First-principles data

Within DFT (r2SCAN), recoil-free γ-ray resonance absorption by iridium-193 in ordered ZrFeIrGa0.5Al0.5 (P-4m2) is found to have a quadrupole splitting (Ir) of -0.30 mm/s, a field gradient Vzz (Ir) of -1.94 ×10²¹ V/m² and a field gradient's asymmetry (Ir) of 0.31.
Pt2CoZr6 (Amm2) was studied in DFT (r2SCAN), where its field gradient Vzz (Pt) equals 25.5 ×10²¹ V/m² and its field gradient's asymmetry (Pt) equals 0.92.
Within r²SCAN+U+rVV10, AuNiI4 (C2/m) is found to have a net moment of 0.00 μB per atom.
Within r²SCAN with spin–orbit coupling, VNb2TaTe8 (R3m) is found to have an orbital moments (spins along a, Ta) of 0.007 μB and an orbital moments (spins along a, V) of 0.010 μB.
Within DFT (r2SCAN), MgHfAuIn (P4mm) is found to have a field gradient Vzz (Au) of 1.34 ×10²¹ V/m², a field gradient's asymmetry (Au) of 0.00, a quadrupole coupling size (Au) of 17.7 MHz and a highest NQR line (Au) of 8.83 MHz.
NbVC2 (R-3m) was studied in DFT (r2SCAN), where its Neel temperature equals 61 K, its mean field temperature equals 77 K, its Curie Weiss temperature equals -2.0 K and its magnon bandwidth equals 164 meV.
Within r²SCAN+U+rVV10 shifted to the HSE06 gap, Co3K6Cl14 (P1) is found to have a refractive index at 589 nm (at 43° from c) of 1.89, a refractive index at 589 nm (nearly perpendicular to the ac plane) of 2.02 and a refractive index at 589 nm (at 43° from a) of 2.03.
Within r²SCAN with spin–orbit coupling, KCr(C2O4)2·2H2O (C2/m) is found to have an orbital moments (spins along [1 0 0.13], Cr) of -0.020 μB.